Calculated properties

Crystal  Space group  Method  Remark  ω_max(Γ) [cm^-1]
Rh3Co4  R3m  MACE-MPA-0 (machine-learned potential)  without LO-TO splitting  240
Mg3TiNi4  P4/mmm  PET-OMat-S (machine-learned potential)  without LO-TO splitting  296